HSE06-D3//r²SCAN+rVV10 predicts that HBr adsorption on the bare alpha-quartz SiO₂(0001) slab capped by siloxane bridges (associative (non-dissociative) adsorption at 0.70 nm⁻²) (remark: not checked against measurements) has an E_slab+ads − E_slab − E_ads,free of -0.26 eV.